Calculated properties

formula; symmetry; system; functional; remark; result; observed
magnesium manganese fluoride (MgMnF4); Cmmm, #65; -; BLYP+U; doubtful; hole mass (harmonic mean over directions) 3.711 m_e; -
indium aluminum antimonide (InAlSb2); Cm, #8; -; optB88-vdW; -; hole mass (harmonic mean over directions) 0.100 m_e; -
rhombohedral TiBaO3; -; -; PBEsol; doubtful; hole mass (harmonic mean over directions) 1.191 m_e; -
cubic PbTiO3; Pm-3m; -; AM05; -; hole mass (harmonic mean over directions) 0.419 m_e; -
zirconium tin sulfide (ZrSnS4); -; freestanding sheet; PBE; -; hole mass (harmonic mean over directions) 0.343 m_e; -
lead tantalum oxide (Pb3Ta2O8); C2, #5; -; PBE+U; doubtful: it relaxed to a cell whose proportions differ from the given one's by over 8%; hole mass (harmonic mean over directions) 1.281 m_e; -
calcium zirconium titanium oxide (Ca2ZrTiO6); P4/mmm, #123; -; PBEsol; doubtful; hole mass (harmonic mean over directions) 1.436 m_e; -
gallium aluminum arsenide (GaAlAs2); P3m1, #156; (0001) in-plane biaxial strain of +2.4%; r2SCAN; doubtful; hole mass (harmonic mean over directions) 0.180 m_e; -
GaAl4As5; Imm2; -; LDA; -; hole mass (harmonic mean over directions) 0.209 m_e; -
barium strontium titanium oxide (Ba2SrTi3O9); Cmmm, #65; biaxially strained by +3% in the (001) plane, cell otherwise fixed; PBEsol; doubtful; hole mass (harmonic mean over directions) 1.190 m_e; -
TiSi2GeO8; P-1, #2; under an applied pressure of 12 GPa; r2SCAN; -; hole mass (harmonic mean over directions) 1.419 m_e; -
Sr2HfTiO6; Amm2; -1.5% biaxial strain in the (001) plane; PBEsol; doubtful; hole mass (harmonic mean over directions) 1.415 m_e; -
Al2B2N3As; Pmm2, #25; -; PBEsol; doubtful; hole mass (harmonic mean over directions) 0.396 m_e; -
lithium silver chloride (Li2AgCl3); C2/m, #12; -; PBE; doubtful; hole mass (harmonic mean over directions) 1.302 m_e; -
barium strontium titanium oxide (BaSrTi2O6); P4/mmm, #123; -; PBE; doubtful; hole mass (harmonic mean over directions) 1.188 m_e; -
HfGeO4; P-4m2, #115; -; TPSS; doubtful; hole mass (harmonic mean over directions) 1.628 m_e; -
TiO2(B); C2/m, #12; biaxially strained by +2.4% in the (001) plane, cell otherwise fixed; AM05; doubtful; hole mass (harmonic mean over directions) 3.944 m_e; unstrained TiO2 (anatase, I41/amd): hole mass 0.8 m_e (298 K)
NaAuClI; Pmm2; -; PBE+D3(BJ); -; hole mass (harmonic mean over directions) 1.122 m_e; -
Bi2S2Te; I4_1md, #109; -; LDA; doubtful; hole mass (harmonic mean over directions) 0.692 m_e; -
Sc4InYN6; Cm; -; vdW-DF-cx; -; hole mass (harmonic mean over directions) 0.474 m_e; -
Pb3ZrTi2O9; Pm; +2.25% biaxial strain in the (001) plane, other dimensions held; PBEsol; doubtful; hole mass (harmonic mean over directions) 0.580 m_e; -
lithium zinc antimonide (LiZnSb); P6_3mc, #186; -2.4% axial strain in the [010] direction; LDA; -; "hole mass (harmonic mean over directions) 0.444 m_e; energy relative to the unstrained cell 3.123 meV/atom; uniaxial stress, positive in tension -2.107 GPa"; -
Mo4S3Se2Te3; Pm, #6; (001) in-plane biaxial strain of +2%; PBE+D3(BJ); -; "hole mass (harmonic mean over directions) 1.014 m_e; energy relative to the unstrained cell 9.374 meV/atom; mean in-plane stress, positive in tension 3.739 GPa"; -
AlBN2; R3m, #160; -0.5% axial strain in the [0001] direction; LDA; doubtful; hole mass (harmonic mean over directions) 0.723 m_e; -